B_Si–H complex near the Si(001)/HfO₂ interface, interface 1 (upper Si(001) against HfO₂) + 0.0 Å into a-HfO₂ by DFT-HSE06 (remark: one site in one model; the passivant doesn't stay bonded at the defect; this method missed its lab check) → isotropic 29Si hyperfine parameter at the most spin-polarized atom in charge state -1 -206.1 MHz
interstitial Si near the interface of Si4O5N2 on Si(001), on the amorphous Si₄O₅N₂ side of interface 1 at 0.3 Å, 1 N + 3 Si neighbours in the +2 state and 1 O + 2 Si in the -2 state by DFT-HSE06 (remark: one site in one model; a charge may be bound only by the small cell; this method missed its lab check) → isotropic 29Si hyperfine parameter at the most spin-polarized atom in charge state -1 -480.2 MHz
oxygen vacancy near the interface between a HfO₂/SiO₂ stack and Si₀.₇₅Ge₀.₂₅(001) strained to the silicon lattice, in amorphous SiO₂, 1.3 Å from interface 1, where the upper (001) face of Si₀.₇₅Ge₀.₂₅ meets SiO₂, with 2 bonds to Si by DFT-HSE06 (remark: one site in one model; this method missed its lab check) → isotropic 29Si hyperfine parameter at the most spin-polarized atom in charge state +1 -454.8 MHz
Si monovacancy near the interface between HfSiO₄ and Si(001), site coordinated to 4 Si in the Si layer, 4.6 Å below its upper (001) interface with HfSiO₄ (interface 1) by DFT-HSE06 (remark: one site in one model; this method missed its lab check) → isotropic 29Si hyperfine parameter at the most spin-polarized atom in charge state -1 -328.9 MHz
near-interface Si dangling bond (two C and one O back-bonds) at SiO₂/3C-SiC(001), 0.7 Å into the 3C-SiC from interface 1 by DFT-HSE06 (remark: one site in one model; this method missed its lab check) → isotropic 29Si hyperfine parameter at the most spin-polarized atom in charge state 0 -781.8 MHz
Si on Hf's site near the interface of Hf0.5Zr0.5O2/SiO2 on Si(001), 0.8 Å into the amorphous SiO2 from interface 2, the first interface of SiO2 with Hf0.5Zr0.5O2, at a site bonded to 5 O by DFT-HSE06 (remark: one site in one model; this method missed its lab check) → isotropic 29Si hyperfine parameter at the most spin-polarized atom in charge state -1 -1539.4 MHz
a regular Si-Si bond with added Cl near the interface of nitrided SiO2 on Si(001), 1.2 Å into the Si from interface 1 by DFT-HSE06 (remark: one site in one model; the defect moves or rebonds away from this site; this method missed its lab check) → isotropic 29Si hyperfine parameter at the most spin-polarized atom in charge state 0 -181.8 MHz
O vacancy near the a-SiO₂/monolayer-MoS₂ interface, at a depth of 3.5 Å in amorphous SiO₂ from interface 2, 2-fold coordinated by Si by HSE06+D3(BJ) (remark: one site in one model; this method missed its lab check) → isotropic 29Si hyperfine parameter at the most spin-polarized atom in charge state +1 -1293.0 MHz